DFT results

[DFT (r2SCAN)] Sr2AuZn4Al3 (No. 115), Au-197 Mossbauer data: quadrupole splitting (Au) = 1.41 mm/s, field gradient Vzz (Au) = 13.3 ×10²¹ V/m², field gradient's asymmetry (Au) = 0.00
[DFT (r2SCAN)] NpAu2Si2 (No. 139), Au-197 Mossbauer data: quadrupole splitting (Au) = -1.44 mm/s, field gradient Vzz (Au) = -13.5 ×10²¹ V/m², field gradient's asymmetry (Au) = 0.09
[DFT (r2SCAN)] Ti2AuB2 (Cmmm), 197Au Mössbauer spectrum: quadrupole splitting (Au) = 1.47 mm/s, field gradient Vzz (Au) = 13.2 ×10²¹ V/m², field gradient's asymmetry (Au) = 0.55
[DFT (r2SCAN)] Mg4RuIrSi2 (No. 187), Ir-193 Mossbauer data: quadrupole splitting (Ir) = -0.52 mm/s, field gradient Vzz (Ir) = -3.34 ×10²¹ V/m², field gradient's asymmetry (Ir) = 0.00
[DFT (r2SCAN)] ZrPdPtAu (No. 119), Au-197 Mossbauer data: quadrupole splitting (Au) = -2.06 mm/s, field gradient Vzz (Au) = -19.4 ×10²¹ V/m², field gradient's asymmetry (Au) = 0.00
[DFT (r2SCAN)] Tm3Ir4Ge13 (No. 223), Ir-193 Mossbauer data: quadrupole splitting (Ir) = 0.67 mm/s, field gradient Vzz (Ir) = 4.36 ×10²¹ V/m², field gradient's asymmetry (Ir) = 0.00
[DFT (r2SCAN)] Ca4MgAu (No. 216), Au-197 Mossbauer data: quadrupole splitting (Au) = 1.77 mm/s, field gradient Vzz (Au) = 16.7 ×10²¹ V/m², field gradient's asymmetry (Au) = 0.00
[DFT (r2SCAN)] BaIrAgGe (No. 129), Ir-193 Mossbauer data: quadrupole splitting (Ir) = 2.67 mm/s, field gradient Vzz (Ir) = 17.3 ×10²¹ V/m², field gradient's asymmetry (Ir) = 0.00
[DFT (r2SCAN)] NiAu2GaO6 (C2/c), 197Au Mössbauer spectrum: quadrupole splitting (Au) = 1.27 mm/s, field gradient Vzz (Au) = 11.0 ×10²¹ V/m², field gradient's asymmetry (Au) = 0.76
[DFT (r2SCAN)] Y2Ni2Ir2P3 (No. 119), Ir-193 Mossbauer data: quadrupole splitting (Ir) = 0.31 mm/s, field gradient Vzz (Ir) = 1.98 ×10²¹ V/m², field gradient's asymmetry (Ir) = 0.26
[DFT (r2SCAN)] Mg8Ir2Cu (No. 12), Ir-193 Mossbauer data: quadrupole splitting (Ir) = -1.51 mm/s, field gradient Vzz (Ir) = -9.43 ×10²¹ V/m², field gradient's asymmetry (Ir) = 0.47
[DFT (r2SCAN)] Hf2AuZn6 (No. 164), Au-197 Mossbauer data: quadrupole splitting (Au) = 0.77 mm/s, field gradient Vzz (Au) = 7.28 ×10²¹ V/m², field gradient's asymmetry (Au) = 0.00